DFT results

| Compound | Space group | Method | Remark | Result |
|---|---|---|---|---|
| CsSrScF6 | Imma | HSE06 | - | theoretical E_g^dir 8.45 eV; theoretical band gap including spin-orbit coupling 8.44 eV |
| monoclinic Li₅PuO₅ | C2/m | HSE06 | - | theoretical E_g^dir 3.08 eV |
| rhombohedral Cd₂ZnTeO₆ | R3 | HSE06 | - | theoretical E_g^dir 2.67 eV; theoretical band gap including spin-orbit coupling 2.65 eV; theoretical E_g^dir (with SOC) 2.66 eV |
| monoclinic RbCoNbS₃ | P2₁/m | HSE06 | - | theoretical E_g^dir 1.17 eV |
| monoclinic Na₃Ba₂PaTe₆ | C2/m | r2SCAN+rVV10 | - | theoretical E_g^dir 1.25 eV; theoretical band gap including spin-orbit coupling 1.11 eV |
| C2HN3PbS | Pbca | HSE06 | - | theoretical E_g^dir 3.09 eV; theoretical band gap including spin-orbit coupling 2.75 eV; theoretical E_g^dir (with SOC) 2.75 eV |
| Ce2AcCuN4 | Cmcm | HSE06 | - | theoretical E_g^dir 1.80 eV; theoretical band gap including spin-orbit coupling 1.78 eV; theoretical E_g^dir (with SOC) 1.78 eV |
| rhombohedral RbPrIn₂Br₆ | R3 | HSE06 | 4f levels left out | theoretical E_g^dir 4.03 eV |